Computed values

Within DD-RSH-CAM, F at the S position in BiS2 (C2/m) (Wyckoff site 4i, x = 0.16, y = 0, z = 0.84) is found to have a (+1/-1) level relative to the valence band maximum of 1.51 eV and a (+1/-1) level's depth below the conduction band minimum of 0.15 eV.
Within r²SCAN+rVV10 with HSE06 band edges, Sb at the Ge position in ZnInGeAs3 (Cm) is found to have a (+1/0) level relative to the valence band maximum of 0.30 eV and a (+1/0) level's depth below the conduction band minimum of 0.00 eV.
Within r²SCAN with HSE06 band edges, a H interstitial in LiNbAs2O7 (P1) is found to have a (+1/-1) level relative to the valence band maximum of 2.81 eV and a (+1/-1) level's depth below the conduction band minimum of 1.48 eV.
Within HSE06, Br at the Se position in BaSe3 (P-421m) (Wyckoff position 4e at (0.19, 0.69, 0.48)) is found to have a (+1/0) level relative to the valence band maximum of 0.85 eV, a (+1/0) level's depth below the conduction band minimum of 1.07 eV, a (0/-1) level relative to the valence band maximum of 1.19 eV and a (0/-1) level's depth below the conduction band minimum of 0.72 eV.
Within HSE06, Cr at the Sn position in Mg2Sn2As3P (C2) is found to have a (0/-1) level relative to the valence band maximum of 0.83 eV and a (0/-1) level's depth below the conduction band minimum of 0.65 eV.
Within HSE06, a Ge vacancy defect in Hg2GeO4 (Fddd) (remark: further charges may be stable) is found to have a (+3/+2) level relative to the valence band maximum of 0.45 eV, a (+3/+2) level's depth below the conduction band minimum of 1.84 eV, a (+2/+1) level relative to the valence band maximum of 1.16 eV, a (+2/+1) level's depth below the conduction band minimum of 1.13 eV, a (+1/0) level relative to the valence band maximum of 1.22 eV and a (+1/0) level's depth below the conduction band minimum of 1.07 eV.
Mg at the Ac position in AcBi3S6 (P21/m) was studied in r²SCAN+rVV10 with HSE06 band edges, where its (+1/-1) level relative to the valence band maximum equals 0.74 eV and its (+1/-1) level's depth below the conduction band minimum equals 1.30 eV.
Sn at the Te position in Te2SO7 (Pmn21) was studied in r²SCAN+rVV10 with HSE06 band edges (remark: further charges may be stable), where its (0/-2) level relative to the valence band maximum equals 3.06 eV and its (0/-2) level's depth below the conduction band minimum equals 1.90 eV.
Within HSE06, a Hf–Hf defect pair (Hf_Si–Hf_Si) in low quartz (SiO2) is found to have a (+1/0) level relative to the valence band maximum of 0.58 eV, a (+1/0) level's depth below the conduction band minimum of 7.20 eV, a (0/-1) level relative to the valence band maximum of 7.12 eV and a (0/-1) level's depth below the conduction band minimum of 0.66 eV.
F on O's site in BiMg2O2(PO4) (Pnma) (site 8d at 0.0 0.5 0.83) was studied in r²SCAN with HSE06 band edges, where its (+1/-1) level relative to the valence band maximum equals 3.89 eV and its (+1/-1) level's depth below the conduction band minimum equals 1.19 eV.
Within PBE0, a F–H defect pair (F_O–H_i) in wurtzite ZnO (remark: F_O–H_i(+2) is lower with its parts further apart) is found to have a (+2/0) level relative to the valence band maximum of 2.79 eV.
Within r2SCAN, a B–B defect pair (B_C–B_Si) in 4H-SiC (P63mc) (remark: at or just beyond a band edge in HSE06) is found to have a (+1/0) level relative to the valence band maximum of -0.17 eV.
Interstitial La in LaMg3Bi3 (R-3) was studied in r²SCAN+rVV10 with HSE06 band edges, where its (+3/+2) level relative to the valence band maximum equals 0.68 eV, its (+3/+2) level's depth below the conduction band minimum equals 0.36 eV, its (+2/+1) level relative to the valence band maximum equals 0.81 eV, its (+2/+1) level's depth below the conduction band minimum equals 0.24 eV, its (+1/0) level relative to the valence band maximum equals 0.94 eV and its (+1/0) level's depth below the conduction band minimum equals 0.11 eV.
Within r²SCAN+rVV10 with HSE06 band edges, Re at the Mo position in W2MoSe2S4 (P-6m2) is found to have a (+1/0) level relative to the valence band maximum of 1.42 eV and a (+1/0) level's depth below the conduction band minimum of 0.06 eV.
Within r²SCAN with HSE06 band edges, Mg on Ga's site in InGaO3 (R-3) (remark: further charges may be stable) is found to have a (0/-1) level relative to the valence band maximum of 0.97 eV and a (0/-1) level's depth below the conduction band minimum of 2.44 eV.
Ga at the Ti position in LiTiF5 (C2/c) was studied in HSE06 (remark: further charges may be stable), where its (+1/0) level relative to the valence band maximum equals 1.35 eV, its (+1/0) level's depth below the conduction band minimum equals 5.02 eV, its (0/-1) level relative to the valence band maximum equals 1.70 eV and its (0/-1) level's depth below the conduction band minimum equals 4.67 eV.